First-principles data

RPBE at r²SCAN's lattice run on 3C-SiC [F-43m], interstitial H next to interstitial H, 3C polytype, charge 0, Cs symmetry finished: H–C bond length at the defect = 1.088 Å, d_min(H–Si) at the defect = 1.486 Å
RPBE at r²SCAN's lattice run on ferroelectric orthorhombic HfO2, H–C complex (H_i–C_O), defect charge +1, O site with CN = 3, C1 point symmetry finished: H–C bond length at the defect = 1.095 Å